Task: estimate the r2SCAN+rVV10 result for monoclinic Nb₂PtS₆ in C2/m, no. 12.
Answer: mean atomic volume 19.4 Å³/atom

Task: estimate the DFT (r2SCAN) result for monoclinic Y₂ZnO₄ in C2/m, no. 12.
Answer: electron effective mass at 11° from the c axis 0.57 m0, effective electron mass in the b direction 0.58 m0 and m_e* at 11° from the (100) plane normal 0.64 m0

Task: estimate the r2SCAN+rVV10 result for rhombohedral HgCdSe₂ in R3m, no. 160.
Answer: calculated E_gap with SO coupling 0.00 eV

Task: estimate the r2SCAN+rVV10 result for monoclinic Cs₅NaCl₆ in C2/m, no. 12.
Answer: nearest-neighbour bond length d(Na–Cl) 2.98 Å and nearest-neighbour bond length d(Cs–Cl) 3.36 Å

Q: What does r2SCAN with spin–orbit coupling give for triclinic C₇H₁₂AgN₅S₃ in P1̄, no. 2?
A: The spin splitting ΔE_VB is 0.00 meV, the coefficient α of the SOC-induced valence-band spin splitting is 0.00 eV Å, the conduction-electron spin splitting is 0.00 meV and the conduction-band spin-splitting constant α is 0.00 eV Å.

Task: estimate the hybrid DFT (HSE06) result for trigonal LiCoS₂ in P3̄m1, no. 164.
Answer: calculated bandgap 1.79 eV

Q: What does r2SCAN+rVV10 give for cubic CsSrCl3 in Pm-3m?
A: The energy separation between the two highest valence bands is 0.00 eV.

Task: estimate the DFT (r2SCAN) result for YCdIn in P63mc.
Answer: absolute value of eQV_zz/h at the indium nucleus 107 MHz and highest nuclear quadrupole resonance frequency of indium 17.8 MHz

Q: What does DFT (r2SCAN) give for tetragonal RhPt₃ in I4/mmm, no. 139?
A: The average QTAIM atomic volume of Rh is 13.4 Å³ and the average QTAIM atomic volume of Pt is 15.5 Å³.

Q: What does DFT (r2SCAN) give for Y4AgGa12 in Im-3m?
A: The ε″ (interband, 3 eV) is 15 and the ε″ (interband, 5 eV) is 6.9.

In the lab, CaAl2O4 (P21/c) shows a refractive index of 1.643 (at 589 nm).
Q: What does r2SCAN shifted to the HSE06 gap give for CaAl2O4 in P21/m?
A: The refractive index along the a axis at 589 nm is 1.72, the refractive index n along [010] at λ = 589 nm is 1.73 and the n(589 nm, E ⊥ ab) is 1.75.

Q: What does r2SCAN+rVV10 give for triclinic C₂₄H₃₂N₁₀NiO₁₀ in P1̄, no. 2?
A: The E_f is -0.38 eV atom⁻¹.